Formula; Symmetry; Method; Result
copper zinc indium sulfide CuZn3InS5; P1, triclinic; HSE06 hybrid DFT; theoretical band gap Eg 2.18 eV
ZnBe3O4; I-42m; HSE06 hybrid DFT; theoretical Eg^dir 6.37 eV